Simulation summary

Mg2Cd2Te3Se (C2) by r2SCAN+rVV10 → ΔHf -0.8 eV/atom
Pr3SbO3 (C2/m) by HSE06 (remark: 4f levels left out) → computed band gap 1.2 eV